formula	space group	functional	volume [Å³/atom]
tetragonal Na$_2$InBO$_4$	I$\bar{4}$	SevenNet-l3i5 (machine-learned potential)	12.3